First-principles data

We ran DFT-r2SCAN on CuGaC4P2N2 (space group Cmm2) and found that its hole mass (harmonic mean over directions) is 1.990 m_e and its highest zone-centre vibration of the computed cell is 2280 cm⁻¹.

When Cu2ZnI4 (space group P-42m) is calculated with GFN1-xTB (tight binding), the hole mass (harmonic mean over directions) is 1.044 m_e, the shear modulus (Hill average) is 12.42 GPa, the Young's modulus (Hill average) is 31.90 GPa, the elastic constant C11 is 34.62 GPa, the elastic constant C12 is 18.90 GPa and the elastic constant C13 is 19.38 GPa.

We ran WC on Ba2SrAs2O8 (space group R-3m) and found that its hole mass (harmonic mean over directions) is 2.522 m_e.

When Ga4AsP2Sb (space group I-4) is calculated with AM05, the hole mass (harmonic mean over directions) is 0.143 m_e and the energy of mixing from Ga4P3Sb and Ga4As3Sb in the I-42m structure is -2.705 meV/atom.